[AM05] GaAs (P42/mnm, tetragonal), +3.6% (001) biaxial strain: lowest optical phonon at the zone centre (negative if imaginary) = 42.28 cm⁻¹
[PBEsol] MoSbF6 (R-3, rhombohedral): lowest optical phonon at the zone centre (negative if imaginary) = 80.95 cm⁻¹
[PET-MAD-S 1.6 (machine-learned potential)] Si3Ge (C2/m, monoclinic): lowest optical phonon at the zone centre (negative if imaginary) = 100.9 cm⁻¹
[BEEF-vdW] Ba2SrWO6 (Fm-3m), on the lattice of Ba2CaWO6: lowest optical phonon at the zone centre (negative if imaginary) = -155.5 cm⁻¹
[LDA+SOC] VO (R-3m, rhombohedral): lowest optical phonon at the zone centre (negative if imaginary) = 279.5 cm⁻¹
[PBEsol] YIn4N5 (I-4m2): lowest optical phonon at the zone centre (negative if imaginary) = 68.37 cm⁻¹
[HSE06] Y2Ni2CSi2 (C2/m, monoclinic), pressure: 1.5 GPa: lowest optical phonon at the zone centre (negative if imaginary) = 126.2 cm⁻¹
[MACE-MPA-0 (machine-learned potential)] BaCa3Se4 (P63/mmc, hexagonal): lowest optical phonon at the zone centre (negative if imaginary) = 30.00 cm⁻¹
[EAM (force field)] MoNiAl2 (Fm-3m): lowest optical phonon at the zone centre (negative if imaginary) = 163.2 cm⁻¹
[PET-OMat-S (machine-learned potential)] In4GaP2As3 (R3m, rhombohedral): lowest optical phonon at the zone centre (negative if imaginary) = 32.75 cm⁻¹, mean lattice thermal conductivity at 300 K = 18.07 W/(m K), lattice thermal conductivity across the c axis at 300 K = 18.82 W/(m K), mean lattice thermal conductivity at 300 K with a single isotope of each element = 18.13 W/(m K)
[PBEsol] Mg2La2Pd (I4/mmm, tetragonal): lowest optical phonon at the zone centre (negative if imaginary) = 50.32 cm⁻¹
[PBEsol] Zr2Hf3Ir (R-3m, rhombohedral): lowest optical phonon at the zone centre (negative if imaginary) = 49.08 cm⁻¹, resistivity from phonons at 300 K (in the basal plane) = 58.34 μΩ cm, resistivity from phonons at 300 K (along c) = 37.31 μΩ cm, electron-phonon coupling constant λ = 0.515, electrons' mean free path at 300 K = 3.194 nm